polar Pca2₁ Hf₀.₇₅Zr₀.₂₅O₂ containing Gd on 6.25% of cation sites together with compensating O-site vacancies on 1.56% of O sites, unstressed, a single quasi-random Hf₂₃Zr₇Gd₂O₆₃ supercell, uniform P reversal in which polar and spacer layers trade places by r2SCAN (remark: not checked against measurements) => energy barrier for polarization reversal 57.6 meV per formula unit, ΔE between final and initial polarization states, E_final − E_initial, with dopants kept on their original sites 19.0 meV per formula unit, spontaneous polarisation along c, taken as half the switched charge 46.6 μC/cm²
C₆H₆(ad) → cyclo-CCHCHCHCHCH(ad) + H(ad) on rhodium (100) by harmonic transition-state theory on rev-vdW-DF2 (remark: this method missed its lab check on barriers) => 200 °C forward rate constant, log10(k/s⁻¹) -0.2, 300 °C forward rate constant, log10(k/s⁻¹) 2.1, 400 °C forward rate constant, log10(k/s⁻¹) 3.8, log10 of the reverse reaction rate per site in s⁻¹ at unit coverages and 300 °C 8.8, base-10 logarithm of the reactive sticking coefficient at 300 °C 0.0
beta-Si3N4 in P63/m, C on N's site next to a vacancy of N, on the N site with 3 Si neighbours at a mean 1.73 Å and the N site with 3 Si neighbours at a mean 1.74 Å, net spin 1 μB at charge +1 and 0 μB at charge 0, in a metastable form at charge +1 by HSE06 (remark: one charge is never the lowest (negative U); one vibration describes it poorly; from an extrapolated curve; such barriers missed their lab check, and real ones can be far lower) => classical thermal barrier for hole capture from the 1D configuration-coordinate model, starting charge state 0 0.00 eV
SnS-type PbSnSSe monolayer with an upper Sn–Se sublayer and a lower Pb–S sublayer, geometry optimization started from a polar phase by PBEsol (remark: not checked against measurements; it has no polar well) => valence band edge referenced to the upper vacuum level -4.380 eV, conduction band edge with respect to the vacuum level above the slab -3.538 eV
gaseous GaOI, name: iodooxogallium by binary-encounter-Bethe (BEB) theory on Hartree-Fock orbitals with an ωB97M-V threshold (remark: this method missed its lab check) => peak electron-impact total ionization cross section (TICS) 9.14 Å²
amorphous In-Ga-Zn oxide (In:Ga:Zn = 2:1:3), Zn atom (bonded to 3 O; to 4 O without the defect; 1.91 Å from the defect) at an O vacancy (charge 0; the missing O was bonded to 1 Ga and 3 Zn; nearest metals Ga at 1.6 Å, Zn at 1.7 Å, Zn at 1.9 Å, Zn at 2.4 Å and Zn at 3.4 Å) by HSE06 on r²SCAN geometries (remark: such values missed their lab check; a learned potential made the glass) => ⁶⁷Zn quadrupole coupling constant (C_Q) 17.4 MHz
amorphous GaZnO_x (Ga/Zn = 1/1), Ga atom (bonded to 4 O; 2.79 Å from the defect) at an O vacancy (charge +2; the missing O was bonded to 1 Ga and 2 Zn; nearest metals Zn at 2.5 Å, Zn at 2.5 Å, Ga at 2.8 Å, Ga at 3.1 Å and Ga at 3.4 Å) by LAK on r²SCAN geometries (remark: such values missed their lab check; a learned potential made the glass; includes a lasting rearrangement of the glass) => ⁷¹Ga quadrupole coupling C_Q (eQV_zz/h) -19.3 MHz
H_i in a-In-Ga-O (In:Ga = 1:2), sample #8, 180 atoms by DD-PBE0 + transition-state theory with r²SCAN prefactors (remark: a learned potential made the glass; the activation energy is too high, to judge by measurements) => log10 of the pre-exponential factor of the diffusion coefficient in cm²/s, q = +1, from 100 to 400 °C -0.9
Rh(CH₂CHCH₂)(CO) adsorbed on Si-terminated MnP-structured RhSi(011) (b < a < c) precovered with 15.2 Si nm⁻², surface cell area 1.58 nm² by r²SCAN+rVV10//rev-vdW-DF2 (remark: the same calculation in rev-vdW-DF2 missed its lab check on clean surfaces; the clean surface was searched harder than the layer) => change in adsorbate binding energy from the clean surface (positive = weakened, negative = strengthened) 0.36 eV
wurtzite AlN in P63mc, Li on Al's site next to Zn on Al's site, charge 0, spin 3/2, about Cs symmetry, nucleus: Zn with 4 N at 1.98 to 2.04 Å, part of the defect, 3.78 Å from the atom with the most spin by HSE06 (remark: the isotropic part lacks core polarization) => a_iso(⁶⁷Zn) -11.0 MHz, Zn-67 anisotropic HFCC A_dip (A∥ = A_iso + 2A_dip) 2.26 MHz
vitreous Al₂SiO₅, reaction Al-O + NH3 → Al-NH2 + H-O of one molecule with one Al-O bond, attack at Al 4-fold coordinated by O, leaving O 2-fold coordinated by Al with a 169° bond angle, one 1.72 Å bond chosen for low TS and product energies by r²SCAN on r²SCAN+rVV10 geometries (remark: barely checked against measurements; a learned potential made the glass; other bonds change too; probably about 0.2 eV too low, to judge by coupled cluster on molecules; the search is unsure in glasses with a metal; includes the molecule's move from another atom, where it may react more easily; the attacked bond doesn't fully break) => Ea (from the molecule's lowest state next to the bond) 1.41 eV
α-cristobalite SiO₂(101) with a single-silanol density of 4.9 nm⁻², band of the Si-O stretch of OH bonded to Si and Zr (one mode per cell) at the reacting site after the step Zr-O-H* + HfCl4 → Zr-O-HfCl3* + HCl (earlier: ZrCl4 binds at O-H and loses Cl as HCl, then H2O replaces the grafted group's Cl with OH, releasing HCl (three times)), cell area 1.6 nm² by r²SCAN+rVV10 (remark: the product may have lower forms) => mean bond distance of the stretching bonds 1.681 angstrom, bond-projected interatomic force constant in Cartesian coordinates 17.9 eV/Å²
amorphous InGaO_x (In/Ga = 1/1), O atom (bonded to 2 In and 2 Ga; 2.81 Å from the defect) at an O vacancy holding one H (charge -1; as H on metal; the missing O was bonded to 2 In and 1 Ga; nearest metals Ga at 1.5 Å, In at 1.8 Å, In at 2.3 Å, Ga at 3.0 Å and Ga at 3.3 Å) by HSE06 on r²SCAN geometries (remark: such values missed their lab check; a learned potential made the glass; it may ionize in a larger cell; metals trap two of the electrons, and in HSE06 such forms are almost never as stable as charge +1) => electric quadrupole coupling constant C_Q of the O-17 nucleus 4.41 MHz
amorphous Al₂O₃ (bare surface), one impact of a neutral 35 eV Ar atom, normally incident, aimed 0.79 Å from O at depth 0.6 Å and 0.88 Å from Al at depth 1.2 Å, substrate temperature 0 K, depths relative to the highest substrate atom, negative above it by r²SCAN molecular dynamics (remark: one trajectory, not a mean; a learned potential made the glass) => kinetic energy (KE) of the bombarding particle after 1 fs 35.02 eV, kinetic energy (KE) of the bombarding particle after 6 fs 34.86 eV, kinetic energy (KE) of the bombarding particle after 11 fs 33.38 eV, kinetic energy (KE) of the bombarding particle after 16.1 fs 26.29 eV, kinetic energy (KE) of the bombarding particle after 23 fs 9.29 eV, kinetic energy (KE) of the bombarding particle after 24.3 fs 6.39 eV
cubic boron monoarsenide in F4̄3m, cubic, point defect Pt_B by DD-RSH-CAM => dNN(Pt–As) at q = 0 2.29 angstrom, displacement of Pt from the lattice site in charge state 0 0.22 angstrom, dNN(Pt–As) at q = -1 2.29 angstrom, displacement of Pt from the lattice site in charge state -1 0.17 angstrom
elementary step Mo(NH₃)P(PF₃)* → Mo(NH₃)(PF₃)* + P* on β-Mo₂N(001) (Mo/N termination) by rev-vdW-DF2 => r(Mo···P) of the scissile bond in the transition structure 3.13 angstrom, imaginary frequency of the transition state (magnitude, rigid slab) 21 1/cm, net adsorbate charge at the transition state from Bader analysis -0.74 e, ZPE correction to Ea,fwd -0.01 eV